Simulation summary

methylated amorphous SiO<sub>2</sub> with 2.8 Si-CH<sub>3</sub>/nm² and 1.4 OH/nm² (model of SiOCH), reaction O-H* + TiBr4 → O-TiBr3* + HBr at a full inhibitor layer of (dimethylamino)trimethylsilane (bound by SiMe3(NMe2) + H* → SiC3H9* + C2H7N; 0.7 per nm²), A = 1.45 nm², P = 10 Pa; transition-state theory on HSE06-D3(BJ)//r²SCAN+rVV10 (remark: not checked against measurements; one patch of a glass that a learned potential made; the slab may have a lower form; with estimated vibrations); Arrhenius activation energy for reaction from the adsorbed state (400 °C) 0.97 eV; log10 of the first-order rate constant for reaction of the adsorbed species, in s⁻¹, at 400 °C 5.9; lg(k<sub>rev</sub>/s⁻¹), T = 400 °C 7.9; E<sub>a</sub>,des of the gaseous product at 400 °C (Arrhenius) 0.37 eV; lg(k<sub>des</sub>/s⁻¹) for gaseous product desorption, T = 400 °C 11.0; log10 of the reaction probability per surface collision at 400 °C -6.4
clean (100)-oriented TiN surface, reaction [C4H9S]* + WF6 → F* + [C4H9S]WF5 at a full inhibitor layer of butanethiol (bound by BuSH → C4H9S* + ½ H2; 5.6 per nm²), less one molecule per cell,, A = 1.78 nm², P = 10 Pa; transition-state theory on optB88-vdW//r²SCAN+rVV10 (remark: not checked against measurements; an unconfirmed saddle; the reference layer relaxed to a lower form; with estimated vibrations); Arrhenius activation energy for reaction from the adsorbed state (400 °C) 0.54 eV; log10 of the first-order rate constant for reaction of the adsorbed species, in s⁻¹, at 400 °C 6.8; log10 of the reaction probability per surface collision at 400 °C -4.6
clean Pt(111) surface, reaction HfCl4 → HfCl3* + Cl* at a full inhibitor layer of (dimethylamino)trimethylsilane (bound by SiMe3(NMe2) → SiC5H14N* + ½ H2; 1.8 per nm²), less one molecule per cell,, A = 1.67 nm², P = 10 Pa; transition-state theory on rev-vdW-DF2//r²SCAN+rVV10 (remark: not checked against measurements; an unconfirmed saddle; with estimated vibrations); Arrhenius activation energy for reaction from the adsorbed state (250 °C) 0.46 eV; log10 of the first-order rate constant for reaction of the adsorbed species, in s⁻¹, at 250 °C 8.7; lg(k<sub>rev</sub>/s⁻¹), T = 250 °C 10.5; log10 of the forward rate per site in s⁻¹ at 250 °C, ignoring the reverse reaction 4.1
clean Ru(0001) surface, reaction Ru(C6H6)(chd) → C12H13Ru* + H* (by C-H scission; Ru(C6H6)(chd) = (benzene)(1,3-cyclohexadiene)ruthenium) at a full inhibitor layer of (dimethylamino)trimethylsilane (bound by SiMe3(NMe2) → SiC5H14N* + ½ H2; 1.9 per nm²), less one molecule per cell,, A = 1.57 nm², P = 10 Pa; transition-state theory on r²SCAN+rVV10 (remark: not checked against measurements; a higher saddle may lie on the way; with estimated vibrations); Arrhenius activation energy for reaction from the adsorbed state (250 °C) 0.05 eV; base-10 logarithm of the Arrhenius A factor for reaction from the adsorbed precursor state in s⁻¹ at 250 °C 13.1; log10 of the first-order rate constant for reaction of the adsorbed species, in s⁻¹, at 250 °C 12.6; lg(k<sub>rev</sub>/s⁻¹), T = 250 °C 9.2; log10 of the reaction probability per surface collision at 250 °C 0.0
clean C54-TiSi<sub>2</sub>(001) surface, reaction [C4H9S]* + MoCl5 → Cl* + [C4H9S]MoCl4 at a full inhibitor layer of butanethiol (bound by BuSH → C4H9S* + H*; 5.1 per nm²), A = 1.57 nm², P = 10 Pa; transition-state theory on rev-vdW-DF2//r²SCAN+rVV10 (remark: not checked against measurements; each molecule is taken to wait as the bound ion; from a constrained structure, not a true saddle; other bonds change too; the adsorbed precursor is ionized, so this holds only at about one per cell; the slab has a lower form; with estimated vibrations); Arrhenius activation energy for reaction from the adsorbed state (400 °C) 1.61 eV; log10 of the first-order rate constant for reaction of the adsorbed species, in s⁻¹, at 400 °C -1.3
β-Si3N4(0001) with 6.0 OH and 6.0 NH per nm², reaction O-H* + Ru(PhEt)(Et-chd) → O-Ru(PhEt)(Et-chd·H)* (Ru(PhEt)(Et-chd) = (1-ethyl-1,4-cyclohexadiene)(ethylbenzene)ruthenium), 1.50 nm² cell, gas at 10 Pa; transition-state theory on ωB97M-V//r²SCAN+rVV10 (remark: r2SCAN+rVV10 missed its lab check on sticking probabilities; a lower path may exist; the slab has a lower form); Arrhenius activation energy for reaction from the adsorbed state (250 °C) 1.10 eV; log10 of the first-order rate constant for reaction of the adsorbed species, in s⁻¹, at 250 °C 1.5; lg(k<sub>rev</sub>/s⁻¹), T = 250 °C 8.9; log10 of the forward rate per site in s⁻¹ at 250 °C, ignoring the reverse reaction -4.1
clean Cu(111) surface, reaction RuO4 → RuO3* + O* at a full inhibitor layer of 3-hexyne (bound by hexyne → C6H9* + ½ H2; 2.7 per nm²), A = 1.48 nm², P = 10 Pa; transition-state theory on optB88-vdW//r²SCAN+rVV10 (remark: not checked against measurements; the inhibitors move aside, over an unknown barrier; with estimated vibrations); Arrhenius activation energy for reaction from the adsorbed state (250 °C) 0.67 eV; log10 of the first-order rate constant for reaction of the adsorbed species, in s⁻¹, at 250 °C 6.7; lg(k<sub>rev</sub>/s⁻¹), T = 250 °C 10.2; log10 of the forward rate per site in s⁻¹ at 250 °C, ignoring the reverse reaction 4.3
OH-terminated amorphous Al<sub>2</sub>O<sub>3</sub> (7.2 OH nm⁻²), reaction O-H* + Hf(NMe2)4 → O-Hf(NMe2)3* + HNMe2 (Hf(NMe2)4 = tetrakis(dimethylamido)hafnium) at a full inhibitor layer of acetylacetone (enol) (bound by Hacac + OH* → C5H7O2* + H2O; 3.6 per nm²), A = 1.11 nm², P = 10 Pa; transition-state theory on r²SCAN+rVV10 (remark: not checked against measurements; from a constrained structure, not a true saddle; one patch of a glass that a learned potential made; the slab has a lower form; with estimated vibrations); Arrhenius activation energy for reaction from the adsorbed state (250 °C) 1.73 eV; base-10 logarithm of the Arrhenius A factor for reaction from the adsorbed precursor state in s⁻¹ at 250 °C 13.1; log10 of the first-order rate constant for reaction of the adsorbed species, in s⁻¹, at 250 °C -3.5; log10 of the reaction probability per surface collision at 250 °C -19.9
clean Mo(110) surface, reaction MoCl5 → MoCl5* (between the inhibitors) at a full inhibitor layer of 1-octanethiol (bound by OctSH → C8H17S* + ½ H2; 5.9 per nm²), less one molecule per cell,, A = 1.54 nm², P = 10 Pa; transition-state theory on r²SCAN+rVV10 (remark: not checked against measurements; each molecule is taken to wait as the bound ion; from a constrained structure, not a true saddle; the adsorbed precursor is ionized, so this holds only at about one per cell; the inhibitors move aside, over an unknown barrier; the reference layer relaxed to a lower form; the top may be a constrained point on the way into the layer; with estimated vibrations); Arrhenius activation energy for reaction from the adsorbed state (400 °C) 1.08 eV; base-10 logarithm of the Arrhenius A factor for reaction from the adsorbed precursor state in s⁻¹ at 400 °C 12.2; log10 of the first-order rate constant for reaction of the adsorbed species, in s⁻¹, at 400 °C 4.1
bare WC(0001), ending in W, reaction Ru(EtCp)2 → C14H17Ru* + H* (by C-H scission; Ru(EtCp)2 = bis(ethylcyclopentadienyl)ruthenium), A = 0.88 nm², P = 10 Pa; transition-state theory on optB88-vdW//r²SCAN+rVV10 (remark: r2SCAN+rVV10 missed its lab check on sticking probabilities; crowded by its periodic images; the adsorbed molecule has a nearly broken bond); Arrhenius activation energy for reaction from the adsorbed state (250 °C) 0.44 eV; log10 of the first-order rate constant for reaction of the adsorbed species, in s⁻¹, at 250 °C 9.8
bare W(110), reaction C4H9* + NH3 → C4H10 + NH2* at a full inhibitor layer of butanethiol (bound by BuSH → C4H9* + S* + ½ H2; 2.7 per nm²), 1.48 nm² cell, gas at 10 Pa; transition-state theory on r²SCAN+rVV10 (remark: this method missed its lab check on layers' densities and losses; includes a rearrangement of the surface); Arrhenius activation energy for reaction from the adsorbed state (250 °C) 0.95 eV; base-10 logarithm of the Arrhenius A factor for reaction from the adsorbed precursor state in s⁻¹ at 250 °C 13.8; log10 of the first-order rate constant for reaction of the adsorbed species, in s⁻¹, at 250 °C 4.7
amorphous HfO<sub>2</sub> with no terminating surface groups, reaction MoCl5 → MoCl4* + Cl* at a full inhibitor layer of butanethiol (bound by BuSH → C4H9S* + H*; 0.8 per nm²), A = 1.19 nm², P = 10 Pa; transition-state theory on optB88-vdW//r²SCAN+rVV10 (remark: not checked against measurements; from a constrained structure, not a true saddle; its electronic state is in doubt; one patch of a glass that a learned potential made; with estimated vibrations); Arrhenius activation energy for reaction from the adsorbed state (400 °C) 0.72 eV; log10 of the first-order rate constant for reaction of the adsorbed species, in s⁻¹, at 400 °C 7.8; lg(k<sub>rev</sub>/s⁻¹), T = 400 °C 5.8; log10 of the forward rate per site in s⁻¹ at 400 °C, ignoring the reverse reaction 4.1
Si(100) (2×1) reconstructed surface with every dimer atom capped by one H, reaction Ru(C6H6)(chd) → Ru(C6H6)* + chd (Ru(C6H6)(chd) = (benzene)(1,3-cyclohexadiene)ruthenium), A = 1.18 nm², P = 10 Pa; transition-state theory on r²SCAN+rVV10 (remark: this method missed its lab check on sticking probabilities; a lower path may exist; from a constrained structure, not a true saddle; the products lie above the transition state; with estimated vibrations); Arrhenius activation energy for reaction from the adsorbed state (250 °C) 1.56 eV; base-10 logarithm of the Arrhenius A factor for reaction from the adsorbed precursor state in s⁻¹ at 250 °C 12.7; log10 of the first-order rate constant for reaction of the adsorbed species, in s⁻¹, at 250 °C -2.3; log10 of the reaction probability per surface collision at 250 °C -15.1
AlN(0001), with NH2 on three in four of the top Al atoms and NH3 on the rest, reaction N-H* + SiMe3(NMe2) → N-SiMe3* + HNMe2 (SiMe3(NMe2) = (dimethylamino)trimethylsilane), 1.00 nm² cell, gas at 10 Pa; transition-state theory on r²SCAN+rVV10 (remark: this method missed its lab check on sticking probabilities; a lower path may exist; the polar slab has an unscreened field); Arrhenius activation energy for reaction from the adsorbed state (250 °C) 2.72 eV; base-10 logarithm of the Arrhenius A factor for reaction from the adsorbed precursor state in s⁻¹ at 250 °C 10.0; log10 of the first-order rate constant for reaction of the adsorbed species, in s⁻¹, at 250 °C -16.2; lg(k<sub>rev</sub>/s⁻¹), T = 250 °C -8.2; log10 of the reaction probability per surface collision at 250 °C -28.6
OH-terminated amorphous Ta<sub>2</sub>O<sub>5</sub> (4.7 OH nm⁻²), reaction C5H7O2* + H2 → Hacac + H* at a full inhibitor layer of acetylacetone (enol) (bound by Hacac + OH* → C5H7O2* + H2O; 3.1 per nm²), A = 1.27 nm², P = 10 Pa; transition-state theory on rev-vdW-DF2//r²SCAN+rVV10 (remark: r2SCAN+rVV10 missed its lab check on layers' densities and losses; one patch of a glass that a learned potential made; the slab has a lower form); Arrhenius activation energy for reaction from the adsorbed state (250 °C) 1.17 eV; log10 of the first-order rate constant for reaction of the adsorbed species, in s⁻¹, at 250 °C -1.0; E<sub>a</sub>,des of the gaseous product at 250 °C (Arrhenius) 0.78 eV; lg(k<sub>des</sub>/s⁻¹) for gaseous product desorption, T = 250 °C 11.6; log10 of the reaction probability per surface collision at 250 °C -15.1
a-WO<sub>3</sub> with 4.1 OH/nm² (W native oxide model), reaction Ru(dmbd)(CO)3 → Ru(dmbd)(CO)2* + CO (Ru(dmbd)(CO)3 = tricarbonyl(2,3-dimethylbutadiene)ruthenium), A = 1.46 nm², P = 10 Pa; transition-state theory on r²SCAN+rVV10 (remark: this method missed its lab check on sticking probabilities; a lower path may exist; one patch of a glass that a learned potential made); Arrhenius activation energy for reaction from the adsorbed state (250 °C) 1.58 eV; base-10 logarithm of the Arrhenius A factor for reaction from the adsorbed precursor state in s⁻¹ at 250 °C 13.5; log10 of the first-order rate constant for reaction of the adsorbed species, in s⁻¹, at 250 °C -1.8; lg(k<sub>rev</sub>/s⁻¹), T = 250 °C 11.3; log10 of the reaction probability per surface collision at 250 °C -13.0
OH-terminated amorphous TiO<sub>2</sub> (4.1 OH nm⁻²), reaction O-H* + MoCl5 → O-MoCl4* + HCl, A = 1.46 nm², P = 10 Pa; transition-state theory on r²SCAN+rVV10 (remark: this method missed its lab check on sticking probabilities; includes a surface proton's move; one patch of a glass that a learned potential made; with estimated vibrations); Arrhenius activation energy for reaction from the adsorbed state (250 °C) 0.54 eV; base-10 logarithm of the Arrhenius A factor for reaction from the adsorbed precursor state in s⁻¹ at 250 °C 12.7; log10 of the first-order rate constant for reaction of the adsorbed species, in s⁻¹, at 250 °C 7.5
clean Co(0001) surface, reaction CoCp2 → C10H9Co* + H* (by C-H scission; CoCp2 = bis(cyclopentadienyl)cobalt) at a full inhibitor layer of aniline (bound by aniline → C6H6N* + ½ H2; 2.0 per nm²), A = 1.47 nm², P = 10 Pa; transition-state theory on r²SCAN+rVV10 (remark: not checked against measurements; an unconfirmed saddle; the inhibitors move aside, over an unknown barrier; with estimated vibrations); Arrhenius activation energy for reaction from the adsorbed state (250 °C) 0.88 eV; base-10 logarithm of the Arrhenius A factor for reaction from the adsorbed precursor state in s⁻¹ at 250 °C 11.2; log10 of the first-order rate constant for reaction of the adsorbed species, in s⁻¹, at 250 °C 2.7; log10 of the reaction probability per surface collision at 250 °C -7.8
Cu<sub>2</sub>O(100) with a bridging OH density of 5.6 nm⁻², as a model of the native oxide on Cu, reaction O-H* + HfCl4 → O-HfCl3* + HCl at a full inhibitor layer of 3-hexyne (bound by hexyne + H* → C6H11*; 2.8 per nm²), less one molecule per cell,, A = 1.43 nm², P = 10 Pa; transition-state theory on optB88-vdW//r²SCAN+rVV10 (remark: not checked against measurements; an unconfirmed saddle; other bonds change too; with estimated vibrations); Arrhenius activation energy for reaction from the adsorbed state (250 °C) 0.16 eV; log10 of the first-order rate constant for reaction of the adsorbed species, in s⁻¹, at 250 °C 11.6; lg(k<sub>rev</sub>/s⁻¹), T = 250 °C 11.9; log10 of the reaction probability per surface collision at 250 °C 0.0